LDA gives a 5-layer MoSe2 stack with AbA CaC AbA BcB CaC stacking (bottom-up stacking notation, uppercase anions) (remark: not checked against measurements) a distance between neighboring atomic planes at the interface of layers 1 and 2 from the bottom of 3.042 Å, a distance between neighboring atomic planes at the interface of layers 2 and 3 from the bottom of 3.049 Å, a distance between neighboring atomic planes at the interface of layers 3 and 4 from the bottom of 3.047 Å and a distance between neighboring atomic planes at the interface of layers 4 and 5 from the bottom of 3.039 Å.
LDA gives a 5-layer stack of H-MoTe2 in AbA BcB CaC AbA CaC stacking (bottom-up stacking notation, uppercase anions) (remark: not checked against measurements) a distance between neighboring atomic planes at the interface of layers 1 and 2 from the bottom of 3.330 Å, a distance between neighboring atomic planes at the interface of layers 2 and 3 from the bottom of 3.339 Å, a distance between neighboring atomic planes at the interface of layers 3 and 4 from the bottom of 3.339 Å and a distance between neighboring atomic planes at the interface of layers 4 and 5 from the bottom of 3.330 Å.
r²SCAN+rVV10 gives a 4-layer stack of GaS in AbbA BccB CbbC BccB stacking (sites lettered from the bottom, anions in capitals) a distance between neighboring atomic planes at the interface of layers 1 and 2 from the bottom of 3.183 Å, a distance between neighboring atomic planes at the interface of layers 2 and 3 from the bottom of 3.201 Å and a distance between neighboring atomic planes at the interface of layers 3 and 4 from the bottom of 3.207 Å.
LDA gives few-layer MoS2 (N = 6) with AbA BcB AbA CaC BcB CaC stacking (bottom-up stacking notation, uppercase anions) (remark: not checked against measurements) a distance between neighboring atomic planes at the interface of layers 1 and 2 from the bottom of 2.889 Å, a distance between neighboring atomic planes at the interface of layers 2 and 3 from the bottom of 2.894 Å, a distance between neighboring atomic planes at the interface of layers 3 and 4 from the bottom of 2.895 Å, a distance between neighboring atomic planes at the interface of layers 4 and 5 from the bottom of 2.896 Å and a distance between neighboring atomic planes at the interface of layers 5 and 6 from the bottom of 2.892 Å.
LDA predicts that 6-layer WSe2 stacked AbA BcB AbA BcB CaC BcB from bottom to top (bottom-up stacking notation, uppercase anions) (remark: not checked against measurements) has a distance between neighboring atomic planes at the interface of layers 1 and 2 from the bottom of 3.076 Å, a distance between neighboring atomic planes at the interface of layers 2 and 3 from the bottom of 3.087 Å, a distance between neighboring atomic planes at the interface of layers 3 and 4 from the bottom of 3.089 Å, a distance between neighboring atomic planes at the interface of layers 4 and 5 from the bottom of 3.086 Å and a distance between neighboring atomic planes at the interface of layers 5 and 6 from the bottom of 3.076 Å.